Calculated properties

When the reaction PH2C(CH3)3(g) → PH2* + C(CH3)3* (dissociative adsorption) at neighbouring atoms of two dimers in one row (bare Si and bare Si) on H/Si(001)-(2×1), H-covered everywhere but the reaction site (periodic surface cell, 2.36 nm²) is calculated with ωB97M-V//r2SCAN+rVV10 (remark: not checked against measurements), the adsorption energy before reaction (negative if bound) is -1.87 eV and the reaction energy (from the separated reactants to the product) is -3.23 eV.
When the reaction WOCl4* → WOCl3* + Cl* on Si-terminated tetragonal WSi2(112) precovered with 12.1 O per nm² (1.24 nm² cell) is calculated with r2SCAN+rVV10//rev-vdW-DF2 (remark: the same calculation in rev-vdW-DF2 missed its lab check on clean surfaces' barriers; the barrier may be far too high, as the path may not begin at the reactant's lowest pose; the surface itself rearranges; the layer rearranges into a higher form than its reference, and a lower one may exist; may include a further rebuilding of the surface; a lower path, on which other bonds change too, may exist), the energy of the transition state relative to the gas-phase reactant is -0.39 eV.
We ran harmonic transition-state theory on r2SCAN+rVV10//rev-vdW-DF2 on the reaction Ir(EtCp)(chd)* → Ir(cyclo[CH2CHCHCHCHCH])(EtCp)* + H* on Ir(111) precovered with 5.6 CO per nm² (1.61 nm² cell, chd: 1,3-cyclohexadiene) (remark: the same calculation in rev-vdW-DF2 missed its lab check on clean surfaces' barriers; any barrier to entering the layer is left out; may be too fast, as any rise to the separated fragments isn't counted) and found that its log10 of the reaction probability per collision from the gas (300 °C, if the layer doesn't block it) is 0.0.
We ran harmonic transition-state theory on r2SCAN+rVV10//rev-vdW-DF2 on the reaction Ni(CH2CHCH2)(Cp)* → Ni(CH2CHCH2)* + (Cp)* on Ni/Si-terminated NiSi(111) precovered with 5.2 Cl per nm² (1.16 nm² cell) (remark: the same calculation in rev-vdW-DF2 missed its lab check on clean surfaces' barriers; the saddle has no imaginary mode on a rigid slab; the layer rearranges into a higher form than its reference, and a lower one may exist; the search may have missed a lower arrangement of the layer; DFT didn't follow the whole path; may be too fast, as any rise to the separated fragments isn't counted) and found that its log10 of the forward rate constant in s⁻¹ (200 °C) is 5.3, its log10 of the forward rate constant in s⁻¹ (300 °C) is 6.2, its log10 of the forward rate constant in s⁻¹ (400 °C) is 6.9 and its log10 of the reaction probability per collision from the gas (300 °C, if the layer doesn't block it) is -4.8.
When Ruddlesden-Popper-type Sr₄Hf₃O₁₀ (film with +2% biaxial strain in the (001) plane, P21/c symmetry, ideal Ruddlesden-Popper frame with a ≤ b, single-domain state at constant strain and 0 K) is calculated with LDA (remark: not checked against measurements; the Ruddlesden-Popper cell can't hold tilts that may lower it), the permittivity between fields of ±1 MV/cm (normal to the film) is 17.9, the polarization induced by 1 MV/cm (normal to the film) is 1.49 μC/cm² and the energy density stored at 1 MV/cm (normal to the film) is 0.75 J/cm³.
We ran r2SCAN ΔSCF on r2SCAN+rVV10 geometries on a surface Ta atom (bonded to 10 Ta, and to O of the adsorbate; 0.1 Å above the adsorbate-free surface's top heavy atom; one of 2 alike) beside the adsorbed product of the step OMe* → H2C=O* + H* (earlier: OMe is adsorbed alone) on bare Ta(110) (coverage 0.81 per nm²) (remark: the product may have lower forms) and found that its core-level Ta 4f7/2 binding energy (from the Fermi level, calibrated to one measured line) is 22.30 eV, its core-level Ta 4f7/2 binding-energy shift (relative to the substrate's own line) is 0.74 eV, its initial-state part of the Ta 4f7/2 shift (relative to the substrate's own line) is 0.79 eV and its final-state (screening) part of the Ta 4f7/2 shift (relative to the substrate's own line) is -0.05 eV.
We ran r2SCAN on a Ga atom (bonded to 4 O; 3.83 Å from the defect) at an O vacancy with one H 3.4 Å away (charge -1; as H on metal; the missing O was bonded to 2 Ga and 2 Zn; the metals nearest to the vacant site are Zn at 1.3 Å, Zn at 1.6 Å, Ga at 2.3 Å, In at 2.8 Å and Ga at 3.2 Å) in amorphous InGaZnO4 (cooled at 3 K/ps) (remark: not checked against measurements; a learned potential made the glass; it may ionize in a larger cell; metals trap two of the electrons, and in HSE06 such forms are almost never as stable as charge +1; without the cell's charged background, about 0.2 eV higher per unit of positive charge; with the core hole its sign may differ) and found that its initial-state Ga 1s binding-energy shift (relative to its element's mean in the defect-free film) is -0.22 eV and its initial-state Ga 1s binding-energy shift (relative to the same atom without the defect) is -0.10 eV.
When the reaction O-H* + VCl4 → O-VCl3* + HCl (first ligand exchange) on hydroxylated (101) surface of α-cristobalite SiO₂, 4.9 OH nm⁻², all single silanols (periodic surface cell, 1.63 nm²) is calculated with r2SCAN+rVV10, the length of the new V-O bond in the product is 1.75 Å.
We ran r2SCAN molecular dynamics on the recoil ejection of HfCl3 from the surface of chlorinated monoclinic HfO₂(1̄11) with 2.3 terminal and 6.9 bridging Cl per nm² (outward-normal kick to the whole HfCl₃ group incl. shared ligands, 4 Hf-O and 5 Cl-Hf bonds to the surface, Hf 2.16 Å below the highest atom, 1.31 nm² cell, 0 K) (remark: not checked against measurements; may be off, as the trajectory didn't conserve energy well; the threshold for a recoil of one of its atoms alone could be quite different) and found that its threshold recoil energy is 16.8 eV and its ratio of the threshold recoil energy to the frozen-atom removal energy is 1.09.
When Cu interstitial at a perfect basal screw dislocation in hexagonal GaN (P6₃mc) (Burgers vector 1/3⟨11-20⟩, line along ⟨11-20⟩, core structure: shuffle set, in the middle of a six-membered ring, one defect per 12.7 Å of line) is calculated with r2SCAN (remark: not checked against measurements), the transition level above the bulk valence band (+2/+1, at the core) is 0.35 eV and the transition level above the bulk valence band (+1/0, at the core) is 1.98 eV.
We ran r2SCAN ΔSCF on r2SCAN+rVV10 geometries on a Cl atom (in Cl3Ti; bonded to Ti, and to 2 Zn of the surface) of reacted TiCl4 (split into Cl3Ti (on F, O and Zn) and Cl (on Zn)) on fluorinated ZnO(101̄0) surface of wurtzite, 11.9 F per nm² (at a coverage of 0.75/nm²) (remark: its lab check passed, but had no case like this; the surface is metastable, as it has a lower form; other products may be lower) and found that its core-level Cl 2p3/2 binding energy (from the vacuum level of the adsorbate-free surface, calibrated to one measured line) is 206.01 eV.
When CH₃CHOH_ads on platinum (111) is calculated with optB88-vdW//rev-vdW-DF2 (remark: the same calculation in rev-vdW-DF2 missed its lab check), the formation energy (against CH4(g), H2O(g) and H2(g)) is 1.10 eV.